## GeSiCSn (space group P3m1)
rev-vdW-DF2 results
electronic density of states near the Fermi level (within about 0.2 eV): 0.442 states/eV per atom
⟨v_F⟩: 7.353 10⁵ m/s